Al₃Lu (Pm-3m), Lu_Al defect by RPBE + defect scattering theory (remark: not checked against measurements) => dilute-limit defect resistivity per at.% 16.8 μΩ cm per at.%